First-principles data

r²SCAN+rVV10 gives the ligand transfer F* + CCl4 → Cl* + CFCl3, which hands Cl to a top Si atom (originally bonded to 3 O and 1 F) on a-SiO2 surface, F surface density 4.1 nm⁻² (1.45 nm² slab cell) (remark: this method missed its lab check on barriers; a higher saddle may lie on the way; one patch of a glass that a learned potential made; the saddle covers only part of the step; the saddle may be that of another motion; the surface is metastable, as it has a lower form) an activation barrier (from the adsorbed state) of 2.28 eV, a transition-state energy (relative to the separated reactants) of 1.78 eV, a reverse barrier (from the adsorbed products) of 1.70 eV and an overall barrier (largest rise from any state to a later one, desorption included) of 2.28 eV.